a-Si2N2O with NH2, OH and NH surface densities of 1.7, 3.4 and 3.4 nm⁻², tetrakis(dimethylamido)hafnium adsorbed, 1.18 nm² supercell; transition-state theory on ωB97M-V//r2SCAN+rVV10 (remark: not checked against measurements; crowded by its periodic images; one patch of a glass that a learned potential made; the adsorbed molecule has a nearly broken bond; the slab has a lower form); kB T² d ln k_des/dT for molecular desorption at 250 °C 1.56 eV; log10 of the molecular desorption rate constant in s⁻¹ at 150 °C 5.8; log10 of the molecular desorption rate constant in s⁻¹ at 250 °C 9.4; log10 of the molecular desorption rate constant in s⁻¹ at 350 °C 11.8
amorphous In-Ga-Zn-O (In:Ga:Zn = 1:3:2), Ga atom (bonded to 4 O; 2.39 Å from the defect) at interstitial H (charge -1; as H on metal; nearest metals Ga at 1.6 Å, Ga at 2.4 Å, Zn at 2.4 Å, Ga at 2.8 Å and Zn at 2.9 Å); r²SCAN (remark: such values missed their lab check; a learned potential made the glass; usually not the lowest form at this charge; includes a lasting rearrangement of the glass); ⁷¹Ga quadrupole coupling C_Q (eQV_zz/h) 21.7 MHz; asymmetry ηQ of the quadrupole coupling tensor 0.36
amorphous Al2O3 with 7.2 OH per nm², C atom (bonded to 3 H and N) of intact adsorbed HNEtMe, coverage 0.90 per nm²; r2SCAN ΔSCF on r2SCAN+rVV10 geometries (remark: one small patch, and a learned potential made the glass; the surface is metastable, as it has a lower form); C 1s core-level binding energy (CLBE, from the surface's pre-adsorption vacuum level, aligned to one measured peak) 291.36 eV
gas-phase reaction MoOCl4 + cyclo[OSiH2OSiH2] → MoO(OSiH2OSiH2Cl)Cl3, second reactant: a molecular model of a siloxane ring of two Si; surface modeled: silica; ωB97M-V//ωB97X-D3(BJ); Eckart κ(T) for the highest transition state at T = 100 °C 1; Eckart κ(T) for the highest transition state at T = 200 °C 1; Eckart κ(T) for the highest transition state at T = 300 °C 1; Eckart κ(T) for the highest transition state at T = 400 °C 1
gas-phase reaction CoCp(CO) + Si(OH)(NH2)3 → CoH(OSi(NH2)3)Cp(CO), second reactant: a molecular model of a silanol on nitride; surface modeled: silicon nitride; r2SCAN-D4//ωB97X-D3(BJ) (remark: not checked against measurements); enthalpy barrier at 298 K with respect to the free reactants on the singlet potential energy surface 40.4 kJ mol⁻¹
P_Se in free-standing monolayer 2H-MoSe2; rev-vdW-DF2; charge state with the lowest formation energy at midgap EF -1 e
OH adsorbed on amorphous InGaZnO4 with 6.9 OH per nm², molecularly adsorbed at 0.86 per nm²; rev-vdW-DF2//r2SCAN+rVV10 (remark: not checked against measurements; one small patch, and a learned potential made the glass; the surface is metastable, as it has a lower form); E_ads (negative for stable adsorption) -1.61 eV
OH-terminated m-ZrO2(-111) (4.5 bridging OH nm⁻²), C atom (in CH3S; bonded to 3 H and S) of reacted MeSH (split into CH3S (on Zr) and H (on O)), adsorption density 0.75 nm⁻²; PBEsol ΔSCF on r2SCAN+rVV10 geometries (remark: not checked against measurements; other products may be lower); core-level C 1s binding-energy shift (relative to C bonded to 3 H and S in gaseous MeSH) -2.15 eV
CH3-terminated amorphous SiO2 (4.1 Si-CH3 nm⁻²), S atom (in a molecule with no bond to the surface; bonded to 3 O and C) of intact adsorbed MeSO3H, adsorption density 0.69 nm⁻²; r2SCAN on r2SCAN+rVV10 geometries (remark: one small patch, and a learned potential made the glass); Bader charge on S in the ground state 3.17 e; S Bader charge (core-hole state, incl. hole charge) 2.34 e; change in adsorbate Bader electron population from the ground state to the core-hole state (overestimates electron transfer) 0.08
gaseous WF5(OEt), name: ethoxopentafluorotungsten; binary-encounter-Bethe (BEB) theory on Hartree-Fock orbitals with an ωB97M-V threshold (remark: not checked against measurements; Hartree-Fock's electronic state may differ from DFT's); total electron-impact ionization cross section Q_ion(200 eV) 12.3 Å²; total electron-impact ionization cross section Q_ion(500 eV) 8.07 Å²; total electron-impact ionization cross section Q_ion(1000 eV) 5.12 Å²
adsorbate-free Si(001)-2×1 with SB steps in the rebonded configuration, reaction C2H4(g) → C2H4* (addition to dangling bonds; one C atom bonds to each site) at two neighbouring rebonded atoms at a step's foot (bare Si and bare Si), 4.73 nm² surface cell; r2SCAN+rVV10 (remark: the steps were kept buckled, though a level form with spins is lower in some methods); zero-point vibrational energy (ZPVE) correction to the adsorption energy of the reactant before it reacts 0.07 eV
zinc blende SiGe, hydrogen interstitial, an ordered alloy, charge -1, C3v symmetry, local vibrational mode: the 2nd highest of 3, a bend or wag of H across its bond to Si, 2-fold degenerate; PBEsol at r2SCAN's lattice; harmonic frequency calculated in the 64-atom host supercell with one k-point 776 cm⁻¹